Simulation summary

r2SCAN meta-GGA run on La4RuAg (F-43m) finished: K0 = 49 GPa
r2SCAN meta-GGA run on Ca2Ni4Ge3P (P-4m2) finished: L* = 77, CIELAB a* = 0.00, yellowness (b*) = 12, metric chroma C*ab = 12